| Compound | Symmetry | Case | Method | Remark | Result |
|---|---|---|---|---|---|
| Si-I | - | cobalt interstitial (Co$_{\mathrm{i}}$), in its lowest form at each charge | DFT-HSE06 | - | Ω$_{rel}$ for q = +1 with E$_{F}$ at the valence-band maximum 4.5 Å^3; relaxation volume (charge state +1, electron reservoir at the CBM) 1.6 Å^3; gradient of formation energy against tensile biaxial strain, (001) plane, charge +1, p-type limit (E$_{F}$ at VBM) -34 meV/%; formation energy strain slope, uniaxial tension ∥ [110], q = +1, E$_{F}$ − E$_{VBM}$ = 0 -16 meV/% |
| the reaction cyclo[C(CCH3)CHCH(O)CHCH]* → cyclo[C(CCH2)CHCH(O)CHCH]* + H* on Ru(10-11) | - | - | r2SCAN+rVV10//rev-vdW-DF2 | the same calculation in rev-vdW-DF2 missed its lab check | E$_{a}$ from the adsorbed reactant 0.28 eV |
| clean Pt(111) | - | one impact of a neutral 4 eV Xe atom, incident at 45° from the normal, on a line that passes 1.71 Å from Pt at the top and 0.47 Å from Pt at the top, slab at 0 K, at the moment of the greatest force on the projectile | DFT-r2SCAN | not checked against measurements; one trajectory, not a mean | potential energy relative to the slab at rest and the projectile at infinity 1.44 eV |
| 3-layer stack of H-MoTe2 in AbA BcB CbC stacking | - | sites lettered from the bottom, anions in capitals | DFT (LDA) | not checked against measurements | E$_{v}$ vs. top-surface vacuum level -5.002 eV; energy of the conduction band bottom with the top-side vacuum level set to zero -4.197 eV |
| a-InGaZnO (In:Ga:Zn = 5:1:6) | - | O atom (bonded to 1 In and 3 Zn at 2.02 to 2.16 Å), defect-free, quenched sample 4 | DFT-r2SCAN | such values missed their lab check; a learned potential made the glass | NQCC C_Q for ¹⁷O 3.39 MHz; quadrupolar asymmetry 0.62 |
| AbA/BaB/AbA/BaB-stacked 4-layer WS$_{2}$ | - | sites lettered from the bottom, anions in capitals | optB86b-vdW | not checked against measurements | mean on-site electrostatic potential of layer 2 with respect to that of layer 1 (layers labeled from the bottom) 7.2 mV; mean on-site electrostatic potential of layer 3 with respect to that of layer 2 (layers labeled from the bottom) 0.0 mV; mean on-site electrostatic potential of layer 4 with respect to that of layer 3 (layers labeled from the bottom) -7.2 mV |
| an isolated pair of neutral Co and W atoms | - | lowest electronic state found, relative to the separate atoms | scalar-relativistic MP2 | not checked against measurements | interaction energy at a separation of 0.3 Å 10879.4 eV; interaction energy at a separation of 0.35 Å 7187.5 eV; interaction energy at a separation of 0.4 Å 4844.5 eV; interaction energy at a separation of 0.8 Å 384.7 eV; interaction energy at a separation of 0.9 Å 218.2 eV |
| dissociation of adsorbed SiHCl$_{3}$ into adsorbed SiCl$_{3}$ and H on Co/Si-terminated CoSi(100) with 7.7 preadsorbed O atoms per nm² | - | 1.17 nm² cell | harmonic transition-state theory on r2SCAN+rVV10//rev-vdW-DF2 | the same calculation in rev-vdW-DF2 missed its lab check on clean surfaces' barriers; the surface itself rearranges; the energy of spin polarization is rev-vdW-DF2's; the layer rearranges into a lower form than its reference; an adsorbed state may be short-lived; it may split as it lands; the layer has a lower arrangement that the search missed; counts from the reactant's rearranged layer; the barrier may be too low, as DFT didn't follow the whole path; the slab's lower magnetic state isn't used | base-10 logarithm of the forward reaction rate constant in s⁻¹ at 200 °C 10.0; base-10 logarithm of the forward reaction rate constant in s⁻¹ at 300 °C 10.4; base-10 logarithm of the forward reaction rate constant in s⁻¹ at 400 °C 10.7 |
| wurtzite GaN with Ca on 16.7% of the cation sites and Hf on 16.7% of the cation sites | - | stress-free, one quasi-random Ga32Ca8Hf8N48 cell | DFT-PBEsol | not checked against measurements | unit-cell parameter a 3.349 Å; lattice constant c 5.290 Å |
| surface-bound CH$_{3}$ on the mixed Co/Si-terminated (110) plane of CoSi$_{2}$ | - | 1.21 nm² cell | optB88-vdW//rev-vdW-DF2 | not checked against measurements; the surface itself rearranges; at best metastable in rev-vdW-DF2; a forced packing, past saturation | integral adsorption energy per adsorbate at 14.0 nm⁻² (negative if bound) -1.09 eV |
| CH3C(CH3)O adsorbed on Si/Ti-terminated Ti5Si3(0001) | - | - | rev-vdW-DF2 | this method missed its lab check; the program warned about an electronic state | E$_{ads}$ (negative if bound) -2.72 eV; formation energy w.r.t. CH$_{4}$(g) + H$_{2}$O(g) + H$_{2}$(g) 0.14 eV |
| InGaZnO$_{4}$ (amorphous, low density, 4.75 g/cm³) | - | Zn atom (bonded to 4 O; to 3 O without the defect; 2.33 Å from the defect) at an O vacancy holding one H (charge +1; as H on metal; the missing O was bonded to 2 Ga and 1 Zn; nearest metals Ga at 1.7 Å, Ga at 1.9 Å, Zn at 2.3 Å, Ga at 3.6 Å and In at 3.8 Å) | HSE06 on r2SCAN geometries | such values missed their lab check; a learned potential made the glass | ⁶⁷Zn quadrupolar coupling constant C_Q -32.6 MHz |
| the gas-phase protolysis Pt(CH3)2(cod) + N2H4 → Pt(NH2NH)(CH3)(cod) + CH4 | - | cod: 1,5-cyclooctadiene | transition-state theory with Eckart tunneling on r2SCAN-D4//ωB97X-D3(BJ) | the same calculation in ωB97M-V missed its lab check on rates | log10(k$_{∞}$/cm³ molecule⁻¹ s⁻¹) at 100 °C -32.7; log10(k$_{∞}$/cm³ molecule⁻¹ s⁻¹) at 200 °C -29.2; log10(k$_{∞}$/cm³ molecule⁻¹ s⁻¹) at 300 °C -26.7; log10(k$_{∞}$/cm³ molecule⁻¹ s⁻¹) at 400 °C -24.9 |
| (CH3)2NNH2* → CH3N(CH2)NH2* + H* on Ir(111) | - | - | harmonic transition-state theory on rev-vdW-DF2 | this method missed its lab check on barriers | base-10 logarithm of the forward reaction rate constant in s⁻¹ at 200 °C 7.0; base-10 logarithm of the forward reaction rate constant in s⁻¹ at 300 °C 8.1; base-10 logarithm of the forward reaction rate constant in s⁻¹ at 400 °C 8.9; log10 of the reverse reaction rate per site in s⁻¹ at unit coverages and 300 °C 3.9; common logarithm of the reaction probability per molecule striking the surface from the gas at 300 °C 0.0 |
| surface step Al(CH$_{3}$)$_{3}$Br* + ScBr$_{2}$* → Al(CH$_{3}$)$_{2}$Br* + Sc(CH$_{3}$)Br$_{2}$* on the Al/Sc-terminated (111) face of Al$_{3}$Sc | - | - | RPBE//rev-vdW-DF2 | this method puts whole depositions too far uphill; an adsorbate has partly split | energy of reaction with all species adsorbed separately -0.46 eV |
| gaseous MnO3 | - | name: manganese trioxide | CCSD(T)//ωB97X-D3(BJ) | spin-contaminated | vertical ionisation energy (VIE) 12.03 eV |
| bixbyite In$_{2}$O$_{3}$ | Ia$\bar{3}$ | diffusion of indium-site tin via indium vacancies, path: the lowest for long-range travel, charge -2 | DFT-HSE06 | a rival form or path lies close; not checked against measurements | migration volume (positive if pressure raises the barrier) 2.0 Å^3; rate of change of the diffusion barrier with equibiaxial tensile strain in the (001) plane, lowest value over orientations -137 meV/%; maximum ∂E$_{m}$/∂ε$_{biax}$ over orientations, (001) plane, tensile strain positive 89 meV/%; (∂E$_{m}$/∂ε)_min over orientations, uniaxial stress along [110], tension positive -47 meV/%; maximum strain derivative of the migration barrier over orientations, uniaxial stress along [110] (tensile strain positive) 73 meV/% |
| surface dissociation step CH$_{3}$C(CH$_{2}$)OH* + * → CH$_{3}$C(CH)OH* + H* on Ni/Si-terminated NiSi(111) | - | - | rev-vdW-DF2 | - | C–H distance in the transition state, breaking bond 1.49 Å; transition-state imaginary-mode wavenumber with immobile slab atoms, sign dropped 955 cm⁻¹; net Bader charge on the adsorbate in the activated complex -0.62 e; ZPE difference between transition state and initial state -0.17 eV |
| Mo(110)-(2×1) with 0.5 ML of O in threefold hollow sites | - | surface Mo atom (bonded to 2 O and 10 Mo, and to Zn of the adsorbate; 1.1 Å below the adsorbate-free surface's top heavy atom) beside intact adsorbed ZnEt2, coverage 0.89 per nm² | RPBE ΔSCF on r2SCAN+rVV10 geometries | its lab check passed, but had no case like this; at best metastable, as a reacted form is lower | Mo 3d5/2 BE (vs. E$_{F}$, one-point calibration to experiment) 228.19 eV; Mo 3d5/2 binding energy shift relative to the substrate peak 0.30 eV |
| H⁺ dissociation from aqueous [TeOF$_{2}$(OH)$_{3}$]⁻ to form [TeO$_{2}$F$_{2}$(OH)$_{2}$]²⁻ | - | - | ωB97M-V/SMD//B3LYP-D4 with 12 explicit outer waters | this method missed its lab check; the method's mean absolute error on like measurements is 1.6 log units | pK_a at 25 °C 5.1; standard reaction Gibbs energy at 25 °C 29.1 kJ/mol |
| monoclinic HfO$_{2}$ | P2$_{1}$/c | carbon-fluorine pair (C$_{\mathrm{O}}$–F$_{\mathrm{i}}$), charge 0, spin 1/2, on the O site with 3 Hf at a mean 2.08 Å, about C1 symmetry, nucleus: O with 4 Hf at 2.10 to 2.26 Å, 2.72 Å from the atom with the most spin | DFT-HSE06 | a lower, rearranged state exists | local p-channel spin population (PAW-sphere projection) 0.015 electrons |
| aqueous-phase hydrolysis of the Si-C linkage by H$_{3}$O⁺ in the SiF$_{3}$-CH$_{3}$ cluster representing a low-κ organosilicate dielectric | - | 1 further explicit water, etchant at 1 mol/L, associative path | DLPNO-CCSD(T)/CBS//B3LYP-D4 plus ωB97M-V/SMD solvation | this method missed its lab check; the change with temperature is unreliable; with so few waters the separated reactants lie too high, so the etchant seems too reactive | per-bond log10 TST rate (rate in s⁻¹) for 1 M etchant at T = 80 °C -19.6; per-bond log10 TST rate (rate in s⁻¹) for 1 M etchant at T = 160 °C -15.0 |
| AlN(10$\bar{1}$0) surface with each top-layer Al capped by one NH$_{2}$ and each top-layer N by one H | - | cell's unreacted N-H bonds (11, held in place) around the step N-H* + Hf(NEtMe)4 → N-Hf(NEtMe)3* + HNEtMe, 0.9 nm² cell | PBEsol Born charges | not checked against measurements; the product may have lower forms; rough, from few k-points | total IR absorption intensity of these bonds' stretches in the step's product state (E-field along the surface normal) 115 km/mol |
| the gas-phase dissociative ionization e⁻ + FeBr2 → FeBr⁺ + Br + 2 e⁻ | - | - | PBE0-D3(BJ)//ωB97X-D3(BJ) | not checked against measurements | 0 K thermochemical limit for the reaction 11.88 eV |